formula, space group, case, functional, result
zincite (OZn), -, "nitrogen-lithium pair (N_{O}–Li_{Zn}), charge -1, spin 1/2, about C3v symmetry", PBEsol on HSE06 geometries, total spin population on the Li atoms 0.04 electrons; total spin population on the N atoms 0.75 electrons; total spin population on the O atoms 0.13 electrons; total spin population on the Zn atoms 0.08 electrons
MgO, Fm-3m, "Li on Mg's site next to N on O's site, charge +3, spin 1/2, about Cs symmetry", r2SCAN on HSE06 geometries, total spin population on the Li atoms 0.03 electrons; total spin population on the Mg atoms 0.02 electrons; total spin population on the N atoms 0.57 electrons; total spin population on the O atoms 0.38 electrons
α-quartz SiO2, P3221, "N on O's site next to interstitial Li, charge +1, spin 1/2, about C1 symmetry", DFT-HSE06, total spin population on the Li atoms 0.00 electrons; total spin population on the N atoms 0.87 electrons; total spin population on the O atoms 0.11 electrons; total spin population on the Si atoms 0.01 electrons